Computed values

Q: What does GFN1-xTB (tight binding) give for TiWS2Se2 (space group P-6m2)?
A: The incompressibility is 58 GPa.

Task: estimate the PW91 result for O$_4$ScTa (space group P$\bar{4}$m2, #115) (remark: doubtful).
Answer: effective mass of electrons 0.69 m_0

Task: estimate the PBE+D3(BJ) result for CdCl2 (space group R-3m) (+3% biaxial strain in the (0001) plane, other dimensions held) (remark: doubtful).
Answer: hole effective mass (harmonic mean over directions) 1.593 m_0

Task: estimate the DFT-PBEsol result for Pt2Ni3 (space group I4/mmm) (remark: doubtful: it includes the strain energy of another functional's geometry).
Answer: ΔH$_f$ 0.01 eV per atom

Q: What does revTPSS give for CdGeS2 (space group I4/mcm) (+3.6% biaxial strain in the (001) plane) (remark: doubtful: it includes the strain energy of another functional's geometry)?
A: The energy relative to the unstrained structure is 0.611 meV/atom.

Q: What does r2SCAN+D3(BJ) give for AlB2N2P (space group P-6m2)?
A: The computed band gap is 0.28 eV.

Q: What does DFT-PBE give for Hf2ZrTiO8 (space group C222)?
A: The computed minimum vertical band gap is 3.091 eV.

Q: What does DFT-PBEsol give for Mn3Fe3Ga2 (space group Amm2)?
A: The a-axis length is 4.084 Å, the unit cell dimension b is 5.059 Å, the c-axis length is 8.832 Å, the crystal density is 8.587 g/cm^3, the avg. NN distance r$_{NN}$ is 2.452 Å and the d$_{min}$(Mn–first shell) is 2.417 Å.

Task: estimate the PET-OMAD-S (machine-learned potential) result for GeHfSi$_3$Ti$_3$ (space group Pm, #6) (+0.8% biaxial strain in the (010) plane).
Answer: mean atomic volume 15.5 Å^3/atom

Task: estimate the PET-OMat-S (machine-learned potential) result for ordered MoS$_{1.5}$Se$_{0.5}$ (space group P$\bar{3}$m1, #164) (remark: doubtful: it includes the strain energy of another functional's geometry).
Answer: ΔH$_f$ -0.81 eV per atom

Task: estimate the DFT-PBEsol result for CoGe$_2$Pt$_3$Si$_2$ (space group P4mm, #99) (on the lattice of CoNi3Ge2Si2).
Answer: avg. NN distance r$_{NN}$ 2.327 Å and mean distance between the platinum site and the 10 closest atoms 2.530 Å

Task: estimate the DFT-PBEsol result for LaCuOSe (space group P4/nmm) (+2% biaxial strain in the (001) plane).
Answer: computed minimum vertical band gap 1.394 eV
As measured, unstrained LaCuOSe (P4/nmm) has a band gap of 2.8 eV (direct).